Calculated properties

[DFT-r2SCAN] Cr3Co4CuO12 (Im-3): largest single-site spin moment (m_max) = 2.900 μB
[DFT-PBEsol] KEuHfNbO6 (F-43m): largest single-site spin moment (m_max) = 6.726 μB
[PBE+U] Cd4CoMn7O16 (P-4m2): largest single-site spin moment (m_max) = 4.360 μB
[DFT-r2SCAN] Al2FO4V (P3_2): largest single-site spin moment (m_max) = 1.880 μB